Zn₃Mo₂O₉ (P2₁/m, no. 11), Li_Zn, site 2e at 0.1 0.25 0.76, in the growth that favours it most
functional: r2SCAN with HSE06 band edges
remark: further charges may be stable
energy of formation for net charge +1 with the electron chemical potential at the VBM: 2.72 eV
energy of formation for net charge -1 with the electron chemical potential at the VBM: 2.75 eV

AgZn₂InTe₄ (I4̄2m, no. 121), Va_Zn, in the growth that favours it most
functional: r2SCAN+rVV10 with HSE06 band edges
energy of formation for net charge +2 with the electron chemical potential at the VBM: 2.38 eV
energy of formation for net charge +1 with the electron chemical potential at the VBM: 2.15 eV
energy of formation for net charge 0 with the electron chemical potential at the VBM: 1.61 eV
energy of formation for net charge -1 with the electron chemical potential at the VBM: 1.73 eV
energy of formation for net charge -2 with the electron chemical potential at the VBM: 2.01 eV

cubic La2O3 (Ia-3), interstitial La
functional: r2SCAN with HSE06 band edges
number of unpaired electrons in the +3 charge state: 0.00
number of unpaired electrons in the +2 charge state: 1

YRhO₃(0 0 1) slab (Pnma, no. 62), top layer 2 O, then O
functional: r2SCAN
O surface-atom displacement along the outward normal, referenced to the slab center: -0.14 Å

V₇Ge(1 1 0) slab (Pm3̄, no. 200), top layer VGe, then 2 V and, on the other side, top layer 2 V, then 2 V and 2 V
functional: r2SCAN
average surface formation energy: 2.81 J/m^2
tensile surface stress averaged over both faces and all in-plane directions: 2.4 N/m

BiCuO₂(0 0 1) slab (P2₁/m, no. 11), top layer O, then Bi
functional: r2SCAN+rVV10
O surface-atom displacement along the outward normal, referenced to the slab center: -0.01 Å

ordered Ga₀.₇₅Al₀.₂₅N (Cm, no. 8), N_Ga, site 2a at 0 0 0, in the growth that favours it most
functional: r2SCAN with HSE06 band edges
energy of formation for net charge +2 with the electron chemical potential at the VBM: 6.28 eV
energy of formation for net charge +1 with the electron chemical potential at the VBM: 6.89 eV
energy of formation for net charge 0 with the electron chemical potential at the VBM: 8.82 eV
energy of formation for net charge -1 with the electron chemical potential at the VBM: 11.31 eV
energy of formation for net charge -2 with the electron chemical potential at the VBM: 15.18 eV

Pr₂TiO₅(0 0 1) slab (Pnma, no. 62), top layer O, then Pr, from the bulk band edges
functional: HSE06
remark: 4f levels left out
IP: 6.20 eV